Computed values

Formula	Symmetry	Theory	Bulk modulus B0 [GPa]
orthorhombic AlErY	#62	DFT-r2SCAN	59
triclinic Cu3MoP12Si8	#1	DFT-r2SCAN	103